First-principles data

Within EAM (force field), Fe2CoNi [P4/mmm] (remark: doubtful: it relaxed to a cell whose proportions differ from the given one's by over 8%) is found to have a volume per atom of 11.5 Å³ per atom.
Within WC, hexagonal Ta2NbC3 [No. 187] (uniaxial strain ∥ [0001]: -2%) is found to have a N(E) within ~0.4 eV of EF of 0.421 states/eV per atom.